Calculated properties

Compound  Case  Theory  Remark  Result
Br-covered Si(001)-2×1  reaction H(g) + Br* → HBr(g) (abstraction by a radical) at a surface Si atom, 2.36 nm² cell  RPBE//r²SCAN+rVV10  r2SCAN+rVV10 missed its lab check on barriers  forward reaction barrier from the adsorbed state 0.04 eV; ΔETS with reactants at infinite separation as reference 0.11 eV; reverse activation energy from the adsorbed products 0.83 eV; overall activation energy, largest rise from any state to a later one, with desorption included 0.11 eV
low-cristobalite SiO2(101) carrying 4.9 single silanol (≡Si–OH) sites per nm²  etch step (*O)3Si(NH2) + HF(g) + H2O(g) → (*O)2SiF(NH2) + *OH + H2O(g) (HF breaking the Si-O back bond, with H2O as the proton's relay), A_cell = 1.63 nm²  RPBE//r²SCAN+rVV10  r2SCAN+rVV10 missed its lab check on barriers  ΔE‡ relative to the adsorbed reactants 1.39 eV; saddle-point energy relative to the separated-reactant asymptote 0.68 eV; reverse activation energy relative to the adsorbed products 0.04 eV